When the reaction Ru(Me-amd)2(CO)2* → Ru(Me-amd)2(CO)* + CO* on Ru(10-15) precovered with 5.9 NH per nm² (1.69 nm² cell, Me-amd: N,N'-dimethylacetamidinate) is calculated with RPBE//rev-vdW-DF2 (remark: the layer rearranges into a higher form than its reference, and a lower one may exist; the search may have missed a lower arrangement of the layer), the transition-state energy relative to that on the clean surface, both referenced to the gas phase is 3.05 eV.
When SiH(CH$_3$)$_3$* dissociation to Si(CH$_3$)$_3$* + H* on Cl/Ir(111) with 7.8 Cl atoms/nm² (1.03 nm² surface supercell) is calculated with RPBE//rev-vdW-DF2 (remark: the search may have missed a lower arrangement of the layer; the clean surface's value is doubtful), the transition-state energy relative to that on the clean surface, both referenced to the gas phase is 1.34 eV.
When N$_2$H$_4$* → 2 NH$_2$* on Cp-precovered Rh(111) (1.3 Cp/nm²) (1.57 nm² surface supercell) is calculated with RPBE//rev-vdW-DF2 (remark: the clean surface's cell may differ in width), the transition-state energy relative to that on the clean surface, both referenced to the gas phase is 0.24 eV.
When the reaction MoCp(CO)2(NO)* → Mo(CO)2(NO)* + (Cp)* on Mo(321) precovered with 10.8 O per nm² (1.67 nm² surface supercell) is calculated with RPBE//rev-vdW-DF2 (remark: the surface itself rearranges; the layer rearranges into a higher form than its reference, and a lower one may exist; only an estimate, as no saddle converged; the clean surface's value is doubtful), the transition-state energy relative to that on the clean surface, both referenced to the gas phase is 4.09 eV.